Calculated properties

[r2SCAN] sodium silver copper iodide (Na2AgCuI4) (space group P-42m) (remark: doubtful: the cell and its end members may not have kept one structure): mixing energy relative to Na3CuI4 and Ag3CuI4 in the P-43m structure = 4.770 meV/atom